{"compound": "MnCu3Al4", "space_group": "P4/mmm", "system": "(110) surface, 4.1 Å film", "method": "hybrid DFT (HSE06)", "net magnetic moment μ [μB/atom]": 0.53}
{"compound": "D022 TaPd3", "space_group": "I4/mmm", "system": "Sc substituting for Pd (site 1 of 2), 1 in 27", "method": "DFT-PBEsol", "density of states within about 0.4 eV of the Fermi energy [states/eV per atom]": 0.459}
{"compound": "Ti2FeIn", "space_group": "P4/mmm", "system": "(110) surface, 4.1 Å film", "method": "DFT-PBEsol", "work function [eV]": 4.33}
{"compound": "Mg4CuO5(110) surface", "space_group": "I4/mmm", "system": "thickness t = 4.2 Å", "method": "DFT (r2SCAN)", "surface energy σ [J m⁻²]": 0.97}